Simulation summary

Compound; Symmetry; Method; Formation energy [eV/atom]; lab value
KBaY(BO₃)₂; R3m; r2SCAN; -3.1; -
Rb₂PdTe₂ (rubidium palladium telluride); Immm; PBE; -0.8; -
Hf-Mn-Pd compound Hf₈MnPd₃; P4/mmm; r2SCAN; -0.4; -
Ba₃N₂ (barium nitride); P3̄m1; r2SCAN; -0.5; Ba3N2 (phase not stated): formation enthalpy -364 kJ/mol (298 K)
KRuO₃ (potassium ruthenium oxide); Pm3̄m; r2SCAN; -1.4; -
AgCrF₃ (silver chromium fluoride); P1̄; r2SCAN+U; -2.1; -
MnPdPt2; P4/mmm; r2SCAN+rVV10; -0.5; -
Cs₂TlNiO₄ (cesium thallium nickel oxide); C2/m; r2SCAN+U; -1.1; -
NaCo₃CrS₅ (sodium cobalt chromium sulfide); Cm; r2SCAN; -0.8; -
double perovskite Cs₂KBiCl₆; -; r2SCAN+rVV10; -1.9; -
PtRh2O4; P21/c; r2SCAN; -0.7; -
AlMoSCl₄; P4/n; r2SCAN+U+rVV10; -1.2; -
RuBe2; P-62m; PBE; -0.4; -
EuNb₄O₆ (europium niobium oxide); P4/mmm; r2SCAN; -2.6; -
NaSr₂Zn₂N₃ (sodium strontium zinc nitride); I4/mmm; r2SCAN; -0.4; -
CsNdZnSe3; Cmcm; PBE; -1.4; -